Calculated properties

OH-terminated SiO2(101) (α-cristobalite, single silanols, 4.9 OH nm⁻²), etch step (*CH2)(*O)2SiF + HCl(g) → (*CH2)(*O)SiClF + *OH (HCl breaking the Si-O back bond; CH2 in place of one of the site's O neighbours), in-plane cell area of 1.63 nm² by HSE06-D3(BJ)//r²SCAN+rVV10 => computed electronic band gap of the thin slab prior to the step, with surface states included 7.74 eV, E_HOMO − E_vac of the slab before reaction -9.10 eV, lowest unoccupied level of the slab relative to the vacuum level before reaction -1.35 eV, computed HOMO–LUMO gap of the thin slab at the transition state, including surface states 7.26 eV, computed band gap of the thin slab with adsorbed products, including surface states 7.49 eV
Si(100)-(2×1), with one H on each dimer atom, etch step (*Si)2SiBr2 + HBr(g) → (*Si)SiBr3 + *SiH (HBr breaking the Si-Si back bond; once the site has reacted with 1 HBr), 1.18 nm² cell by HSE06-D3(BJ)//r²SCAN+rVV10 (remark: its k-points omit Γ, so the gap may be too wide) => computed electronic band gap of the thin slab prior to the step, with surface states included 2.16 eV, E_HOMO − E_vac of the slab before reaction -5.67 eV, lowest unoccupied level of the slab relative to the vacuum level before reaction -3.51 eV, computed HOMO–LUMO gap of the thin slab at the transition state, including surface states 1.83 eV, computed band gap of the thin slab with adsorbed products, including surface states 2.24 eV
β-Si3N4(0001) slab capped with 6.0 NH2/nm² and 6.0 NH/nm², etch step (*N)2HfF2 + HCl(g) → (*N)HfClF2 + *NH (HCl breaking the Hf-N back bond; once the site has reacted with 1 HF; Hf in place of the reacting Si atom; the site also has a dative bond to *NH; the site also has a dative bond to *NH2), in-plane cell area of 1.50 nm² by HSE06-D3(BJ)//r²SCAN+rVV10 => computed electronic band gap of the thin slab prior to the step, with surface states included 4.52 eV, E_HOMO − E_vac of the slab before reaction -5.33 eV, lowest unoccupied level of the slab relative to the vacuum level before reaction -0.81 eV